DFT results

1. the gas-phase dissociation Si(GeH3)Cl3⁺ → Si(GeH3)Cl2⁺ + Cl: ωB97M-V//ωB97X-D3(BJ) (remark: not checked against measurements) dissociation energy at 0 K 2.18 eV
2. gas-phase dissociation n-C4F9⁺ → CF3CF2CF2CF + F⁺, parent molecule: nonafluorobutyl radical: ωB97M-V//ωB97X-D3(BJ) (remark: not checked against measurements) dissociation energy at 0 K 13.27 eV